Si$_2$C$_3$ (I-4m2), uniaxial [001] strain of -1.2% by DFT (PBEsol) -> lowest Γ-point phonon frequency excluding acoustic modes (imaginary reported as negative) 225.2 cm⁻¹